Computed values

Ti_3 cluster adsorbed on a freestanding MoS2 monolayer with a top-side S vacancy concentration of 1/16, lowest total energy among the structures sampled, no cluster-surface reaction | r2SCAN+rVV10 (remark: this method missed its lab check; the program warned about an electronic state; the flat form isn't level) | ΔE per atom relative to bulk metal 1.00 eV | average binding energy per atom of the supported cluster, free-atom reference (positive = bound) 3.88 eV
2-atom Cu nanocluster on the CH3-capped Si(111) surface, one CH3 per top Si atom, lowest total energy among the structures sampled, no cluster-surface reaction | r2SCAN+rVV10 (remark: this method missed its lab check; may include a change of the surface itself) | ΔE per atom relative to bulk metal 2.62 eV | average binding energy per atom of the supported cluster, free-atom reference (positive = bound) 1.52 eV
Rh_5/SiO2(101) (α-cristobalite, 2.4 OSiMe3 nm⁻², 2.4 OH nm⁻²), lowest total energy among the structures sampled, no cluster-surface reaction | GGA-PBEsol (remark: the same calculation in r2SCAN+rVV10 missed its lab check; may include a change of the surface itself; an atom lies within the surface; rests on an intact structure that is metastable against reacting with the surface) | ΔE per atom relative to bulk metal 2.77 eV | average binding energy per atom of the supported cluster, free-atom reference (positive = bound) 3.90 eV | fragmentation energy, N → 3 + 2 atoms, both fragments adsorbed 3.28 eV
a 4-atom Al cluster on bare monoclinic HfO2(-111), lowest form found, unreacted with the surface | GGA-PBEsol (remark: the same calculation in r2SCAN+rVV10 missed its lab check) | ΔE per atom relative to bulk metal 0.92 eV | average binding energy per atom of the supported cluster, free-atom reference (positive = bound) 2.89 eV | fragmentation energy, N → 2 + 2 atoms, both fragments adsorbed 1.32 eV